DFT results

formula  symmetry  functional  modulus of rigidity [GPa]  modulus of elasticity in tension [GPa]
ZnCN2  R-3m  r2SCAN+rVV10  31  87